{"compound": "YTiSi", "space_group": "P4/nmm, No. 129", "method": "r2SCAN+rVV10", "bulk modulus [GPa]": 95}
{"compound": "Ca3Mg2Al4Si4P2", "space_group": "C2/m", "method": "r²SCAN", "bulk modulus [GPa]": 65}